Calculated properties

Within hybrid DFT (HSE06), Zn_Ga (site 1 of 3) in Ga3AlN3P in #6 (1 of 12 replaced) (remark: doubtful: it includes the strain energy of another functional's geometry) is found to have a substitution energy of 0.88 eV.

Within DFT (r2SCAN), Ag_Pt (site 1 of 5) in NbPt12Zn3 in #123 (1 of 24 replaced) is found to have a substitution energy of 1.36 eV.